First-principles data

## In2W2O7 (space group P2_1/c)
r2SCAN+U+rVV10 results
ΔH_f: -1.85 eV atom⁻¹

## PtMo2N3 (space group P-6m2)
DFT-r2SCAN results
volumetric mass density: 10.89 g/cm3
cohesive energy E_c: 5.68 eV atom⁻¹
N(E_F): 0.314 per eV per atom

## NiAs2O6(0001) (space group P-31m), slab: large
the study of adsorption in HSE06 (starting from r2SCAN's structures) results
adsorption energy E_ads of OH calculated with the HSE06 hybrid functional: 1.52 eV

## TiMo2Sb(0 0 1) (space group P4/nmm)
DFT-r2SCAN results
electron work function: 4.34 eV

## Li2WN2 (space group P63/mmc), (0001) surface
DFT-r2SCAN results
ionization energy: 2.63 eV

## Tb5Ag2Sb(1 0 0) (space group Pna2_1)
r2SCAN+rVV10 results
surface energy γ: 1.26 J/m²

## LaCo2B2C (space group I4/mmm)
r2SCAN+rVV10 results
ΔH_f: -0.30 eV atom⁻¹

## Ga3Al2O6(AsO4) (space group R-3)
r2SCAN+rVV10 results
calculated minimum vertical gap between the valence and conduction bands: 2.96 eV